DFT results

otherwise clean AlAs(001)-c(4×4)β, reaction C2H5* → C2H5(g) (desorption of a radical) at a surface As atom, a neighbouring As bears nothing, the dimer is the middle one of its block, 1.28 nm² cell by HSE06-D3(BJ)//r2SCAN+rVV10 (remark: not checked against measurements) → energy change on desorption 1.32 eV